First-principles data

GGA-PBEsol predicts that a zirconium dopant on a copper site (ZrCu) (site 2 of 2) in kesterite-type Cu2GeTe4Zn (substituted fraction x = 1/8) has a calculated energy gap between occupied and unoccupied states of 0.000 eV.

HSE gives a cadmium dopant on an indium site (CdIn) (site 5 of 7) in In7P6Sb [Cm, monoclinic] (substituted fraction x = 1/21) a calculated energy gap between occupied and unoccupied states of 0.000 eV.

r²SCAN0 gives a ruthenium dopant on a silicon site (RuSi) in tetragonal S2Si (substituted fraction x = 1/8) a calculated energy gap between occupied and unoccupied states of 2.448 eV.

HISS predicts that Al5Ga3N7P [P3m1, trigonal] has a calculated energy gap between occupied and unoccupied states of 0.000 eV.